Formula  Case  Theory  Remark  EA (G0W0) [eV]  E_vac − E_VBM (G0W0, lowest-energy surface) [eV]
double perovskite NdSr₂SbO₆  (001) surface  G₀W₀@r²SCAN, with the vacuum from r²SCAN  4f levels left out  0.24  6.45